DFT results

clean Ru(0001) vs. amorphous SiO₂ with 4.1 OH/nm², initial uptake of (2,4-dimethylpentadienyl)(ethylcyclopentadienyl)ruthenium after the inhibitor acetylacetone (enol) (100 Pa; a full layer wherever it stays), p_precursor = 10 Pa by transition-state theory on r²SCAN+rVV10 (no better than guessing on published processes) (remark: this method missed its lab check on sticking probabilities; first steps on ideal surfaces, not a film's selectivity; one patch of a glass that a learned potential made; the limits are for a further step that takes 1 s or no time; the slab has a lower form; this approach missed its lab check on selectivity; uptake on Ru(0001) may be too high; uptake on SiO2 is rough) => lower bound on the base-10 logarithm of the uptake rate on Ru(0001) relative to SiO₂ at 150 °C -12.1, upper limit of log10 of the uptake rate on Ru(0001) over that on SiO₂ at 150 °C -4.4